DFT results

With PBEsol, we obtain for a (110) film of YScAgCu (about 10 Å thick, with La for the outermost Y) a mean nearest-neighbour (NN) spacing of 2.756 angstrom, a thickness d from the bottommost to the topmost atom of 8.353 angstrom and a distance from a substituted site to the nearest host atom in the film of 2.902 angstrom.

With PET-OMat-S (machine-learned potential), we obtain for Sc₃AuGa₂ in P4/mmm an average volume per atom of 19.3 Å³ per atom.